Simulation summary

Q: What does rVV10 give for C12H4F4At2O2 in P-1?
A: The bulk elastic modulus is 14 GPa.

Task: estimate the SevenNet-l3i5 (machine-learned potential) result for MgTiNi4 in F-43m.
Answer: bulk elastic modulus 180 GPa

Task: estimate the GFN1-xTB (tight binding) result for SC16 aluminium arsenide.
Answer: bulk elastic modulus 67 GPa
When AlAs (zincblende, F-43m) is measured, the bulk modulus is 77 GPa.

Task: estimate the PET-OMAD-S (machine-learned potential) result for AgCuHgHfS4 in I-4.
Answer: bulk elastic modulus 69 GPa

Q: What does hybrid DFT (HSE06) give for Ag2Zn2AlGaS6 in P1?
A: The bulk elastic modulus is 68 GPa.

Task: estimate the SevenNet-l3i5 (machine-learned potential) result for Al2B4PAs5 in Cm.
Answer: bulk elastic modulus 92 GPa

Q: What does EAM (force field) give for D022 trinickel aluminide?
A: The bulk elastic modulus is 200 GPa.
In experiments on Ni3Al (Pm-3m), the bulk modulus is 170 GPa.

Task: estimate the DFT (r2SCAN) result for NbB (niobium monoboride) in Pnma.
Answer: bulk elastic modulus 273 GPa

Task: estimate the PET-OMAD-S (machine-learned potential) result for YAg2Ga2 in I4/mmm (on the lattice of YAg2Si2).
Answer: bulk elastic modulus 120 GPa

Task: estimate the PET-OMAD-S (machine-learned potential) result for BeCu2PbSe4 in I-42m.
Answer: bulk elastic modulus 61 GPa

Task: estimate the PET-OMat-S (machine-learned potential) result for Mn5Ga2Sn in I-4m2 (remark: not the ground state).
Answer: bulk elastic modulus 82 GPa

Q: What does PET-OMat-S (machine-learned potential) give for W3Ta2TiAl2 in Pm?
A: The bulk elastic modulus is 192 GPa.

Q: What does PET-OMat-S (machine-learned potential) give for TiRu2Pt in P4/mmm?
A: The bulk elastic modulus is 238 GPa.

Task: estimate the MACE-MPA-0 (machine-learned potential) result for Zr2FeSi2 in C2/m.
Answer: bulk elastic modulus 144 GPa

Task: estimate the PET-OMat-S (machine-learned potential) result for VCoGe in P63mc.
Answer: bulk elastic modulus 137 GPa

Q: What does MACE-MPA-0 (machine-learned potential) give for FeRuCo16 in C2/m?
A: The bulk elastic modulus is 189 GPa.